tetragonal YNi₂Al (P4/mmm), constrained to the ScNi₂Al lattice
functional: PBEsol+DMFT
maximum PM-phase persistent d-shell moment: 0.052 Bohr magnetons
largest unscreened (instantaneous) d-shell local moment: 0.974 Bohr magnetons
quasiparticle mass enhancement factor m*/mb: 1.126

tetragonal TiMoZn₄ (P4/mmm)
functional: PBEsol
remark: without LO-TO splitting
top zone-centre optical mode: 242 cm⁻¹

trigonal Zr₄CSb₂P (P3̄m1)
functional: LDA
DOS within ~0.2 eV of EF: 0.537 states/eV per atom

trigonal VSnS₂Se₂ (P3̄m1), biaxially strained by -1% in the (0001) plane
functional: HSE06+D3(BJ)
total magnetic moment per atom: 0.17 μB/atom

trigonal Sc₂InN₃ (P3̄m1)
functional: HSE06
calculated min. direct gap: 3.311 eV

orthorhombic Nb₂Pd₃ (Immm), uniaxially strained by -3% along [010]
functional: WC
DOS within ~0.2 eV of EF: 0.732 states/eV per atom

hexagonal CoMoN₂ (P6₃/mmc), constrained to the CdMoN₂ lattice
functional: optPBE-vdW
total magnetic moment per atom: 0.69 μB/atom

hexagonal CaZnGa (P6₃/mmc)
functional: HSE06
ΔEf: -0.41 eV per atom

triclinic Ge₂Al₃GaO₈ (P1)
functional: MACE-MPA-0 (machine-learned potential)
K0: 60 GPa

orthorhombic Ga₅PAs₂Sb₂ (Imm2)
functional: SOGGA
remark: doubtful: the gap is so narrow that the bands may be inverted
effective mass of electrons: 0.03 m0

orthorhombic Ag₂O₃ (Fdd2), uniaxially strained by +3% along [001]
functional: r²SCAN
remark: without LO-TO splitting
top zone-centre optical mode: 578 cm⁻¹

tetragonal ZrTi₂Pd (P4/mmm)
functional: LDA
mean atomic volume: 16.6 A^3/atom

hexagonal Mg₃PtZn₃Ge₂ (P6̄2m)
functional: PBEsol
K0: 81 GPa

Au2AgIn (C2/m)
functional: SevenNet-0 (machine-learned potential)
mean atomic volume: 19.0 A^3/atom

dehydroxylated pyrophyllite (Al2Si4O11) (P-1), +2.25% biaxial strain in the (001) plane
functional: TM
calculated min. direct gap: 4.116 eV

cubic Pd₇Hg (Fm3̄m)
functional: PBEsol
DOS within ~0.2 eV of EF: 1.510 states/eV per atom
Voigt–Reuss–Hill shear modulus: 50.29 GPa
isotropic Young's modulus in the Voigt–Reuss–Hill (VRH) scheme: 138.6 GPa
elastic stiffness c11: 227.4 GPa
elastic stiffness c12: 170.0 GPa
elastic stiffness c44: 73.22 GPa